Within r2SCAN ΔSCF on r2SCAN+rVV10 geometries, an O atom (bonded to P, and to Cu of the surface) of intact adsorbed BuPO3H2 on pristine copper (111) substrate (0.67 nm⁻² coverage) (remark: its lab check passed, but had no case like this) is found to have an EB(O 1s) (EF = 0, calibrated to one experimental line) of 531.35 eV. the surface reaction N₂H₄* → NH₂NH* + H* over Ir(111) in the presence of 1.9 adsorbed acac groups per nm² (1.61 nm² cell, acac: acetylacetonate) was studied in harmonic transition-state theory on RPBE//rev-vdW-DF2, where its log₁₀ of the forward rate constant kf (s⁻¹) at 200 °C equals 3.0, its log₁₀ of the forward rate constant kf (s⁻¹) at 300 °C equals 4.6, its log₁₀ of the forward rate constant kf (s⁻¹) at 400 °C equals 5.7 and its log₁₀(k_−1/s⁻¹), reverse step, per site with θ = 1 for each reacting adsorbate, T = 300 °C equals 6.8. an individual Cl atom on the (111) surface of Rh was studied in PBEsol (remark: the same calculation in r2SCAN+rVV10 missed its lab check on barriers), where its lowest hopping diffusion barrier equals 0.201 eV. Within rev-vdW-DF2, the reaction SiHCl3* → SiHCl2* + Cl* on Co/Si-terminated CoSi(100) precovered with 20.5 Co per nm² (1.17 nm² cell) (remark: this method missed its lab check on clean surfaces' barriers; further bonds break past the saddle) is found to have a transition-state energy relative to the gas-phase reactant of -0.46 eV. Mn on Si's site in Si2N2O (Cmc21) (charge -1, spin 2, about C1 symmetry, nucleus: Si with 1 O at 1.64 Å and 3 N at 1.67 to 1.74 Å, 3.13 Å from the atom with the most spin) was studied in PBEsol on HSE06 geometries, where its atomic spin population (Voronoi partitioning) equals 0.018 electrons. Within RPBE//r2SCAN+rVV10, a neutral As atom on N's site in clean AlN(0001) slab with Al adatoms in 2×2 periodicity (simulation box cross-sectional area: 1.00 nm2) (remark: r2SCAN+rVV10 missed its lab check; includes a rearrangement of the surface) is found to have a segregation energy from the sixth atomic layer to the second atomic layer (negative if favourable) of -2.83 eV and a segregation energy from the sixth atomic layer to the fourth atomic layer (negative if favourable) of -0.72 eV. Within r2SCAN, an O atom (bonded to 2 Ga and 2 Zn; 2.97 Å from the defect) at an O vacancy holding one H (charge +1; as H on metal; the missing O was bonded to 2 Ga and 2 Zn; nearest metals Zn at 1.8 Å, Ga at 1.9 Å, Ga at 2.4 Å, Zn at 2.4 Å and Ga at 3.5 Å) in non-crystalline In–Ga–Zn oxide with [In]:[Ga]:[Zn] = 1:3:6 (remark: not checked against measurements; a learned potential made the glass; without the cell's charged background, about 0.2 eV higher per unit of positive charge; with the core hole its sign may differ) is found to have an O 1s XPS binding energy shift (initial-state approximation) referenced to the mean of all O sites in the defect-free film of 1.16 eV and an initial-state contribution to the O 1s binding energy shift, referenced to the same atom with no defect present of 0.11 eV. Within a mean-field microkinetic model on optB88-vdW//rev-vdW-DF2 (worse than guessing on published processes), thermal ALD of MoSi₂ on Mo/Si-terminated tetragonal MoSi₂(110) from MoCl₅, then Si₂H₆ (doses: 10 Pa for 2 s then 100 Pa for 10 s, with 5 s purges) (remark: this model missed its lab check; some by-products' volatility is assumed; self-limited growth; the amount may depend on the film's assumed reach) is found to have a net GPC (Mo, 300 °C) of 0.21 atoms/nm², a net GPC (Si, 300 °C) of 0.42 atoms/nm², a net GPC (Mo, 400 °C) of 5.6 atoms/nm² and a net GPC (Si, 400 °C) of 11 atoms/nm².